DFT results

When a Ga atom (bonded to 4 O; 3.56 Å from the defect) at interstitial H (charge -1; as H on metal; nearest metals Zn at 1.6 Å, In at 2.2 Å, Ga at 2.2 Å, Ga at 3.3 Å and Zn at 3.6 Å) in amorphous indium gallium zinc oxide with an atomic ratio of In:Ga:Zn = 1:2:1 is calculated with DFT-r2SCAN (remark: not checked against measurements; a learned potential made the glass; usually not the lowest form at this charge; includes a lasting rearrangement of the glass; without the cell's charged background, about 0.2 eV higher per unit of positive charge; with the core hole its sign may differ), the Ga 1s XPS binding energy shift (initial-state approximation) referenced to the mean of all Ga sites in the defect-free film is 0.01 eV and the Ga 1s BE shift (initial state only, same atom, defective minus pristine) is 0.34 eV.

We ran LAK on r2SCAN geometries on an In atom (bonded to 6 O; 3.53 Å from the defect) at an O vacancy (charge 0; the missing O was bonded to 1 In, 1 Ga and 1 Zn; nearest metals In at 1.8 Å, Zn at 1.9 Å, Ga at 2.3 Å, In at 2.9 Å and In at 3.5 Å) in a-InGaZnO4 (remark: such values missed their lab check, which had only other elements; a learned potential made the glass) and found that its QCC C_Q for In-115 is 113 MHz.

We ran HSE06 + Boltzmann transport with a constant mean free path on Pd3 Te2 (space group Cmcm, orthorhombic) (r2SCAN structure, axes a < c < b) (remark: the same calculation in r2SCAN missed its lab check; so anisotropic that a polycrystal's value can lie far from the mean) and found that its apparent carrier concentration from the magnitude of the mean Hall coefficient at 295 K is 4.17 ×10²² cm⁻³ and its Hall mobility at 295 K normalized to a 1 nm mean free path is 1.13 cm2/V·s.

We ran DFT-r2SCAN on the C–H complex (C_{Si}–H_{i}) in quartz (SiO2) (space group P3221, trigonal) (charge +1) and found that its q_Bader(O) for one atom 3.8 Å from the defect center is -1.62 e, its q_Bader(Si) for one atom 4.0 Å from the defect center is 3.23 e and its q_Bader(O) for one atom 4.3 Å from the defect center is -1.62 e.